Simulation summary

[LDA] VTe2, two-dimensional crystal, cell parameters taken from MoTe2 (remark: doubtful): density of states within about 0.2 eV of the Fermi energy = 0.729 states/eV per atom, spin polarisation in the vicinity of the Fermi level = -0.88 %
[GGA-PBEsol] cubic perovskite CaTiO3: heat of formation = -3.22 eV/atom; vs observed: CaTiO3 (Pnma): formation enthalpy = -1660.6 kJ/mol (298 K)